compound & case & functional & remark & result \\
\hline
freestanding 6-cation-layer (100) slab cleaved from bulk C2/m β-Ga₂O₃ & (hkl) relative to a 12.2 Å × 3.0 Å × 5.8 Å cell, 2 × 1 in-plane supercell, adsorbate-free, 1 In on Ga sites per 35 Å² cell, dopants in the slab's central layers & PBEsol on r2SCAN+rVV10 geometries & not checked against measurements & solution energy (taking up bixbyite In2O3 and giving off β-Ga2O3) 0.347 eV per In; absolute value of the change in the vacuum potential jump on dopant incorporation 0.12 eV \\
free-standing HfO₂ slab (parent phase: monoclinic P21/c, orientation: (001), cation layers: 6) & 2×1 cell, bare, 2 In_Hf + 1 V_O per 53 Å² cell, dopants in the second cation layer & r2SCAN on r2SCAN+rVV10 geometries & not checked against measurements & E_sol per In (bixbyite In₂O₃ → monoclinic HfO₂) 0.910 eV per In; dopant-induced shift in the vacuum-level step ΔE_vac (dopant side minus far side) 0.37 eV \\